* PtNi2Cu3 [P3m1]: DFT (PBEsol) minimum optical phonon frequency ω_min at the Γ point (imaginary modes negative) 54.01 1/cm